DFT results

[r2SCAN+rVV10] a single Pt adatom on Al(111) under 1.5% of biaxial tension: shortest distance to an Al atom at the transition state of the lowest-barrier hop = 2.33 Å, transition-state height above the clean surface's topmost atom, for the lowest-barrier hop = 1.43 Å, Bader charge at the saddle point of the lowest-barrier hop = -2.16 e, absolute Hirshfeld spin moment of the adatom at the saddle point of the easiest hop = 0.00 μ_B